First-principles data

With DFT (r2SCAN), we obtain for ScPdGa [Pnma] a calculated density of 7.10 g/cm3, an energy above the convex hull of competing phases of -45 meV per atom, a cohesive energy of 4.55 eV/atom and a DOS at E_F of 0.45 per eV per atom.
With r2SCAN+rVV10, we obtain for SnWO4 [Pnna] a calculated density of 7.49 g/cm3, an energy above the convex hull of competing phases of 0 meV per atom and a cohesive energy of 5.92 eV/atom.
With r2SCAN+rVV10, we obtain for Na6Hf2O7 [C2/c] a calculated density of 5.38 g/cm3, an energy above the convex hull of competing phases of 51 meV per atom and a cohesive energy of 5.21 eV/atom.
With DFT (r2SCAN), we obtain for BaPd2Sn [Pnma] a calculated density of 7.99 g/cm3, an energy above the convex hull of competing phases of 26 meV per atom, a cohesive energy of 4.09 eV/atom and a DOS at E_F of 0.47 per eV per atom.
With DFT (PBEsol), we obtain for bismuth ruthenate [Fd-3m] a calculated density of 9.03 g/cm3, an energy above the convex hull of competing phases of -6 meV per atom and a DOS at E_F of 0.16 per eV per atom.
Calculations on In2Ti2O7 [Fd-3m] with r2SCAN+rVV10 yield a calculated density of 5.95 g/cm3, an energy above the convex hull of competing phases of 105 meV per atom and a cohesive energy of 5.80 eV/atom.
With DFT (PBEsol), we obtain for Ta4Mo3Ir [Im-3m] a calculated density of 15.47 g/cm3, an energy above the convex hull of competing phases of -1 meV per atom and a DOS at E_F of 0.77 per eV per atom.
Calculations on Sr2Ir2O7 [Fd-3m] with DFT (r2SCAN) yield a calculated density of 7.86 g/cm3, an energy above the convex hull of competing phases of 71 meV per atom, a cohesive energy of 5.12 eV/atom and a DOS at E_F of 0.55 per eV per atom.